Calculated properties

| crystal | case | theory | remark | ⁷¹Ga quadrupole coupling C_Q (eQV_zz/h) [MHz] |
|---|---|---|---|---|
| amorphous InGaZnO4 (cooled at 3 K/ps) | Ga atom (bonded to 5 O; to 4 O without the defect; 3.71 Å from the defect) at an O vacancy holding two H (charge 0; as two H on metals; the missing O was bonded to 2 In and 1 Zn; nearest metals In at 2.0 Å, In at 2.1 Å, Zn at 2.2 Å, Ga at 2.9 Å and Zn at 3.3 Å) | HSE06 on r²SCAN geometries | such values missed their lab check; a learned potential made the glass | -17.9 |